Simulation summary

At the r2SCAN level, the (001) facet of Ho3Ru2Ge3 (Cmcm) (HoGe-terminated, with Ho beneath) shows a workfunction of 3.42 eV.
According to r2SCAN with HSE06 band edges, the point defect Zr_Tm in Tm6UO12 (R-3) (remark: further charges may be stable; Its formation energy is below zero at every Fermi level, so either the crystal takes up this defect in bulk, or a competing phase that would limit it isn't listed) has an E_ZPL (hole capture, initial charge 0) of 2.68 eV, a structural relaxation energy after a defect of charge 0 captures a hole of 0.68 eV, a ⟨ħω⟩ (h⁺ capture, initial q = 0) of 76 meV, a lower bound to the Huang-Rhys S factor for hole capture at a centre in charge state 0 of 8.9, a classical barrier height Eb for nonradiative h⁺ capture at q = 0 of 1.48 eV and a PL peak position for radiative hole capture by the 0 charge state of 2.00 eV.